First-principles data

BeZnS2 (P-4m2)
functional: PBE0
calculated bandgap: 4.83 eV

Cu2InBTe2Se2 (P1)
functional: HISS
calculated bandgap: 2.07 eV